Computed values

We ran r²SCAN+rVV10 with HSE06 band edges on TiRu(100) on top of AgLaOS(001) (remark: this method failed a lab check: a barrier's change between two metals on one substrate) and found that its n-type Schottky barrier height is 0.07 eV and its p-type Schottky barrier height is 2.32 eV.
We ran r²SCAN+rVV10 with HSE06 band edges on tetragonal GeO2(110) deposited on InGaAs2(100) [zincblende (110)] and found that its Ev(GeO2) - Ev(InGaAs2) is -2.98 eV and its Ec(GeO2) - Ec(InGaAs2) is 0.21 eV.
We ran r²SCAN+rVV10 on the InGaO3(10-10)/KHoS2(0001) interface and found that its W_sep is 0.32 J m⁻², its d_min (film–substrate) is 2.85 Å and its dipole-induced potential shift at the interface is 2.27 eV.
When SrMoO4(001) covered by Mo(110) is calculated with r²SCAN+rVV10, the interfacial separation is 1.72 Å.
We ran r²SCAN+rVV10 on the MgO(100)/graphene interface (remark: an idealized interface; this method failed its lab check) and found that its frozen-ion inverse interfacial capacitance is 8.7 m²/F and its clamped-ion EOT penalty is 3.0 Å.
When WB(110) covered by Cu(111) is calculated with r²SCAN+rVV10, the W_sep is 3.52 J m⁻², the effective work of adhesion min(W_sep, 2γ_metal) is 3.52 J m⁻², the equilibrium contact angle is 26 deg and the interfacial separation is 1.59 Å.
We ran HSE06 + SOC on the InxGa1−xAs (x = 0.4375)/InxGa1−xAs (x = 0.6875) heterojunction, coherently strained to (001)-oriented InP and found that its Ec(In0.6875Ga0.3125As) - Ec(In0.4375Ga0.5625As) is -0.113 eV, its Ev(In0.4375Ga0.5625As) - Ev(In0.6875Ga0.3125As) is -0.037 eV, its calculated band gap Eg of In0.4375Ga0.5625As is 0.627 eV and its calculated band gap Eg of In0.6875Ga0.3125As is 0.477 eV.
When P42/mnm RuO2(100) on Pna21 CdP2(100) is calculated with r²SCAN+rVV10 (remark: this method failed a lab check: work of separation), the W_sep is 1.04 J m⁻².